amorphous InGaZnO4 (cooled at 270 K/ps), Ga atom (with a share of the trapped electrons; neighbours O at 1.86, 1.91 and 2.17 Å; nearest metal Ga at 2.53 Å; 2.53 Å from the defect) at interstitial H (charge -1; as a hydroxyl; nearest metals Zn at 2.4 Å, Zn at 2.5 Å, Ga at 2.5 Å, Zn at 2.9 Å and Zn at 3.1 Å) by LAK ΔSCF on r2SCAN geometries (remark: not checked against measurements; a learned potential made the glass; metals trap two of the electrons, and in HSE06 such forms are almost never as stable as charge +1; without the cell's charged background, about 0.2 eV higher per unit of positive charge) → core-level Ga 2p binding-energy shift (relative to its element's mean in the defect-free film) -0.35 eV